Simulation summary

α-aluminum(III) oxide, Ru_Al, charge +1, spin 1, about C1 symmetry, nucleus: O with 3 Al at 1.85 to 2.00 Å and 1 Ru at 1.96 Å, 1.96 Å from the atom with the most spin
functional: HSE06
site-projected net spin of p character (PAW sphere): 0.044 electrons

hafnium(IV) oxide (space group Pca21, #29), La_Hf–Y_Hf, charge -1, spin 1/2, about C1 symmetry, nucleus: O with 1 Hf at 2.06 Å, 1 O at 2.12 Å, 1 Y at 2.23 Å and 1 La at 2.29 Å, with the most spin
functional: HSE06
remark: this charge is never the stable one; the electron may be partly the host's own
site-projected net spin of p character (PAW sphere): 0.486 electrons

monoclinic zirconium(IV) oxide (space group P21/c, #14), La_Zr–N_O, charge +1, spin 1/2, on the O site with 3 Zr at a mean 2.09 Å, about C1 symmetry, nucleus: O with 3 Zr at 2.08 to 2.12 Å, 2.7 Å from the atom with the most spin
functional: HSE06
site-projected net spin of p character (PAW sphere): 0.023 electrons

β-Ga2O3 (space group C2/m), Ca on Ga's site, charge 0, spin 1/2, on the Ga site with 6 O at a mean 2.00 Å, about C1 symmetry, nucleus: O with 3 Ga at 1.84 to 1.97 Å, 2.81 Å from the atom with the most spin
functional: HSE06
site-projected net spin of p character (PAW sphere): 0.051 electrons